[HSEsol] tetragonal HgAl2Te4 (I-42m): magnetic moment per atom = 0.00 μB/atom
[PBE] CaPt (Pm-3m): magnetic moment per atom = 0.00 μB/atom
[PBE] cubic LuScAu2 (Fm-3m): magnetic moment per atom = 0.00 μB/atom
[r²SCAN] triclinic Cd2Al6Se2S9 (P1): magnetic moment per atom = 0.00 μB/atom
[r²SCAN] orthorhombic Mn2IrPtAl (Cmmm): magnetic moment per atom = 0.00 μB/atom
[r2SCAN+rVV10] orthorhombic RbNaTe3 (Cmc21): magnetic moment per atom = 0.00 μB/atom
[r2SCAN+rVV10] tetragonal NaFeVO4 (I-4): magnetic moment per atom = 0.00 μB/atom
[HSEsol] orthorhombic PdTeCl (Pnma): magnetic moment per atom = 0.00 μB/atom
[r2SCAN+U] monoclinic KCrV2O7 (P2/c) (remark: the magnetic order is undecided): magnetic moment per atom = 0.27 μB/atom
[r²SCAN] rhombohedral Ca2AsCl (R-3m): magnetic moment per atom = 0.00 μB/atom
[r²SCAN] hexagonal Sc2Cl3 (scandium sesquichloride) (P6322) (remark: the magnetic order is undecided): magnetic moment per atom = 0.00 μB/atom
[r2SCAN+U] orthorhombic CrSbF8 (C2221): magnetic moment per atom = 0.00 μB/atom